Simulation summary

amorphous InGaZnO4, Zn atom (bonded to 4 O and 1 H; to 5 O without the defect; 1.83 Å from the defect) at an O vacancy holding two H (charge +2; as one H on metal and a hydroxyl; the missing O was bonded to 1 In, 1 Ga and 1 Zn; nearest metals Zn at 1.9 Å, Ga at 2.0 Å, In at 2.5 Å, Ga at 2.7 Å and Ga at 3.1 Å) | r²SCAN (remark: such values missed their lab check; a learned potential made the glass) | zinc-67 quadrupolar coupling C_Q: -21.9 MHz | EFG asymmetry parameter η: 0.46